DFT results

At the MACE-MPA-0 (machine-learned potential) level, PtNi₅ [P2/m] ([010] axis strained uniaxially by +0.75%) shows a strain energy E_s of 0.510 meV/atom and an axial stress under uniaxial loading (tensile positive) of 1.805 GPa. According to PBE+D3(BJ), Sb₂Te₃ [Pnma] ([001] axis strained uniaxially by -1.2%) has a strain energy E_s of 0.562 meV/atom and an axial stress under uniaxial loading (tensile positive) of -0.471 GPa. At the PBEsol level, beta-Si₃N₄ ((0001) in-plane biaxial strain of +2.4%) shows a strain energy E_s of 20.16 meV/atom and a mean in-plane stress σ_∥ (positive = tensile) of 12.51 GPa. At the GFN1-xTB (tight binding) level, PtNi3Si4 [Pm] (-0.5% biaxial strain in the (001) plane) (remark: doubtful: it relaxed to a cell whose proportions differ from the given one's by over 8%) shows a strain energy E_s of 0.253 meV/atom and a mean in-plane stress σ_∥ (positive = tensile) of -0.501 GPa. According to MACE-MPA-0 (machine-learned potential), ordered Hf₀.₆Zr₀.₄N [R3̄m] ((0001) in-plane biaxial strain of -0.5%) has a strain energy E_s of 0.780 meV/atom and a mean in-plane stress σ_∥ (positive = tensile) of -2.118 GPa. According to RPBE, ordered Mg₀.₅Zn₀.₅O [P4̄m2] ((100) in-plane biaxial strain of +1.2%) has a strain energy E_s of 1.852 meV/atom and a mean in-plane stress σ_∥ (positive = tensile) of 2.448 GPa. According to rigid-ion Morse (force field), sillimanite (Al₂SiO₅) ((100) in-plane biaxial strain of +1.6%) has a strain energy E_s of 5.012 meV/atom and a mean in-plane stress σ_∥ (positive = tensile) of 4.926 GPa. According to PET-OMAD-S (machine-learned potential), Mo₂Re₂ZnAl [Cm] ((100) in-plane biaxial strain of +1.2%) has a strain energy E_s of 3.124 meV/atom and a mean in-plane stress σ_∥ (positive = tensile) of 2.888 GPa.